{"compound": "Y4Zn3In", "space_group": "R-3m", "method": "r2SCAN meta-GGA", "energy of formation [eV per atom]": -0.5}
{"compound": "Nb", "space_group": "Im-3m", "method": "r2SCAN meta-GGA", "energy of formation [eV per atom]": 0.0}
{"compound": "Sn2Si", "space_group": "Imm2", "method": "r2SCAN meta-GGA", "energy of formation [eV per atom]": 0.1}
{"compound": "CuBiSb2", "space_group": "P-3", "method": "r²SCAN+rVV10", "energy of formation [eV per atom]": 0.0}
{"compound": "AlSi2Bi", "space_group": "I4/mmm", "method": "r²SCAN+rVV10", "energy of formation [eV per atom]": 0.4}
{"compound": "ZrVGe2", "space_group": "Pnnm", "method": "r2SCAN meta-GGA", "energy of formation [eV per atom]": -0.6}
{"compound": "Nb3SbS6", "space_group": "P-1", "method": "r²SCAN+rVV10", "energy of formation [eV per atom]": -1.1}
{"compound": "MnTa2O6", "space_group": "P42/mnm", "method": "r²SCAN+U", "energy of formation [eV per atom]": -3.0}
{"compound": "Pb3TiO4", "space_group": "Pm", "method": "r²SCAN+U+rVV10", "energy of formation [eV per atom]": -1.9}
{"compound": "Li3Co5Pt8", "space_group": "P4/mmm", "method": "r2SCAN meta-GGA", "energy of formation [eV per atom]": -0.3}
{"compound": "InSb", "space_group": "P42/mnm", "system": "treated as non-magnetic", "method": "r²SCAN+rVV10", "energy of formation [eV per atom]": -0.1, "experimental value": "InSb (F-43m): formation enthalpy = -7.44 kcal/mol (298 K)"}
{"compound": "Au4S", "space_group": "P21/c", "method": "r²SCAN+rVV10", "energy of formation [eV per atom]": 0.0}